Computed values

[harmonic transition-state theory on rev-vdW-DF2] reaction MoCp(NO)* → Mo(NO)* + (Cp)* on Mo(110) (remark: this method missed its lab check on barriers; a ligand is bound by another atom than usual; the path may rise further; only an estimate, as no saddle converged): log10 of the backward rate constant in s⁻¹ (300 °C, per site at unit coverages) = 6.1